Simulation summary

Task: estimate the HSE06 with spin-orbit coupling where it matters, at 300 K result for Mg2ZnBeTe4 in I-42m.
Answer: m*_DOS,h (HSE06) 0.59 mₑ

Task: estimate the r2SCAN+D4 result for trigonal GaGeS2 in P-3m1.
Answer: volume per atom 22 Å3/atom

Q: What does r2SCAN+rVV10 give for a (201) slab of tetragonal ZnLi2Se2 in P4_2/nmc?
A: The surface energy per unit area is 0.4 J/m².

Q: What does HSE06 give for monoclinic Al2Ge5O13 in C2/c?
A: The calculated minimum direct band gap is 4.90 eV.

Task: estimate the r2SCAN+rVV10 result for Hg5(SO4)S4 in P1.
Answer: bulk modulus B_0 35 GPa

Task: estimate the r2SCAN result for the (010) surface of ThZrO4 in P2/c.
Answer: surface energy per unit area 1.1 J/m²

Q: What does r2SCAN+rVV10 give for monoclinic W2TlO6F in C2?
A: The formation energy from the elements is -2.3 eV atom⁻¹.

Q: What does r2SCAN+rVV10 give for a (3-2-12) slab of rhombohedral Be3HgI6 in R-3?
A: The surface energy per unit area is 0.2 J/m².

Q: What does r2SCAN give for a (100) slab of monoclinic SnZnMgGeN4 in Pc?
A: The surface energy per unit area is 1.8 J/m².

Task: estimate the phonons alone in r2SCAN, at 300 K result for Ta2IrAl3 in P63/mmc.
Answer: electron λ_mfp (300 K, r2SCAN) 4.2 nm

Task: estimate the r2SCAN+rVV10 result for trigonal La2KSbTe2 in P-3m1.
Answer: density ρ 5.17 g/cm^3, energy relative to competing phases 4 meV per atom and cohesive energy 4.53 eV atom⁻¹

Q: What does r2SCAN+rVV10 give for cubic PdMgTe in F-43m?
A: The G is 25 GPa and the modulus of elasticity in tension is 68 GPa.